Calculated properties

| Formula | Case | Theory | Remark | Shortest Mg-Ir distance [Å] | Bader charge of the Mg solute [e] | Expansion normal to the boundary, relative to the clean one [Å] |
|---|---|---|---|---|---|---|
| Mg at the Σ9 (114)[1-10] symmetric tilt boundary in face-centred cubic Ir | substituted for Ir, areal solute concentration 0.8 atoms/nm² | r2SCAN | a lower structure may exist | 2.70 | 1.66 | 0.00 |